[PBE] LiFe2CuO6 in R32 (remark: not the ground state): formation energy per atom = -1.06 eV/atom